{"formula": "ZrNiGa(10-11) slab", "sg": "P-62m", "case": "no spin", "xc": "DFT (r2SCAN)", "surface energy [J/m²]": 2.00}